DFT results

Y6InSe3S2 (C2/m) was studied in r²SCAN, where its Bader volume averaged over Y sites equals 16.3 Å³, its Bader volume averaged over In sites equals 37.5 Å³, its Bader volume averaged over Se sites equals 32.2 Å³ and its Bader volume averaged over S sites equals 28.4 Å³.
MgHf3Rh4 (R-3m) was studied in r²SCAN, where its Bader volume averaged over Mg sites equals 5.4 Å³, its Bader volume averaged over Hf sites equals 13.0 Å³ and its Bader volume averaged over Rh sites equals 22.3 Å³.
CdCo(AsO4)(OH) (Pnma) was studied in r2SCAN+U, where its Bader volume averaged over Cd sites equals 15.1 Å³, its Bader volume averaged over Co sites equals 8.9 Å³, its Bader volume averaged over H sites equals 1.4 Å³, its Bader volume averaged over As sites equals 7.8 Å³ and its Bader volume averaged over O sites equals 13.5 Å³.
Within r²SCAN, SrCaAu2P2 (P-3m1) is found to have a Bader volume averaged over Sr sites of 18.2 Å³, a Bader volume averaged over Ca sites of 13.3 Å³, a Bader volume averaged over Au sites of 25.9 Å³ and a Bader volume averaged over P sites of 24.1 Å³.
Y3Ag2Al9 (Immm) was studied in r²SCAN, where its Bader volume averaged over Y sites equals 16.6 Å³, its Bader volume averaged over Ag sites equals 26.1 Å³ and its Bader volume averaged over Al sites equals 18.7 Å³.
Within r2SCAN+U, Zn5MnO4(BO3)2 (Pmc21) is found to have a Bader volume averaged over Zn sites of 8.6 Å³, a Bader volume averaged over Mn sites of 7.4 Å³, a Bader volume averaged over B sites of 1.6 Å³ and a Bader volume averaged over O sites of 12.1 Å³.
CaPdF6 (P-31c) was studied in r²SCAN, where its Bader volume averaged over Ca sites equals 12.1 Å³, its Bader volume averaged over Pd sites equals 10.2 Å³ and its Bader volume averaged over F sites equals 15.0 Å³.
Within r²SCAN, Cu2O (I41/amd) is found to have a Bader volume averaged over Cu sites of 12.3 Å³ and a Bader volume averaged over O sites of 10.2 Å³.